Computed values

Task: estimate the r2SCAN result for La2Mg16Zn (R3m).
Answer: formation energy -0.09 eV/atom

Q: What does r2SCAN+U give for CoPa2SnO8 (Cmmm)?
A: The formation energy is -2.94 eV/atom.

Task: estimate the r2SCAN+rVV10 result for monoclinic Th4GeAsS2 (P2/m, #10).
Answer: formation energy -1.68 eV/atom

Task: estimate the r2SCAN result for orthorhombic Ga2CuSr3 (Pnma, #62).
Answer: formation energy -0.29 eV/atom

Task: estimate the r2SCAN+U result for monoclinic bismuth manganese trioxide (P21/c, #14).
Answer: formation energy -1.68 eV/atom

Task: estimate the r2SCAN result for La8Cu2In (C2/m).
Answer: formation energy -0.18 eV/atom

Task: estimate the r2SCAN+rVV10 result for K2NiVSe4 (Fddd).
Answer: formation energy -1.01 eV/atom

Task: estimate the r2SCAN result for monoclinic In5Pd11 (P2/m, #10).
Answer: formation energy -0.54 eV/atom

Task: estimate the r2SCAN result for orthorhombic CrTiSi (Pnma, #62).
Answer: formation energy -0.54 eV/atom

Q: What does r2SCAN+rVV10 give for TaMo2Te4Se2 (R3m)?
A: The formation energy is -0.52 eV/atom.

Q: What does r2SCAN give for tetragonal PdMo2Ta3 (P4/mmm, #123)?
A: The formation energy is -0.20 eV/atom.

Task: estimate the r2SCAN result for trigonal In2Zn2Au4Sc3 (P-3m1, #164).
Answer: formation energy -0.61 eV/atom

Task: estimate the r2SCAN+rVV10 result for triclinic MoO3Cl (P1, #1).
Answer: formation energy -1.63 eV/atom

Task: estimate the r2SCAN+rVV10 result for La8As3TeSe4 (R-3m).
Answer: formation energy -2.09 eV/atom

Task: estimate the r2SCAN result for monoclinic Al11AuMg17 (Cm, #8).
Answer: formation energy -0.07 eV/atom

Task: estimate the r2SCAN result for tetragonal AuPt9Fe2 (P4/mmm, #123).
Answer: formation energy -0.20 eV/atom

Q: What does r2SCAN give for orthorhombic GaCo2Tm6 (Immm, #71)?
A: The formation energy is -0.29 eV/atom.

Task: estimate the r2SCAN+rVV10 result for monoclinic Rb6H2I3Br (C2/m, #12).
Answer: formation energy -1.24 eV/atom

Task: estimate the r2SCAN+rVV10 result for monoclinic SnBa4I4 (C2/m, #12).
Answer: formation energy -1.65 eV/atom

Q: What does r2SCAN give for Mg8PtCu2 (C2/m)?
A: The formation energy is -0.22 eV/atom.

Task: estimate the r2SCAN+U+rVV10 result for rhombohedral titanium(I) fluoride (R-3m, #166).
Answer: formation energy -2.25 eV/atom

Q: What does r2SCAN+rVV10 give for orthorhombic BiBa2SbS5 (Cmc21, #36)?
A: The formation energy is -1.30 eV/atom.

Task: estimate the r2SCAN+rVV10 result for tetragonal Pa6CCl15 (I4mm, #107).
Answer: formation energy -1.98 eV/atom

Task: estimate the r2SCAN+rVV10 result for triclinic C15H17N5O2 (P-1, #2).
Answer: formation energy -0.12 eV/atom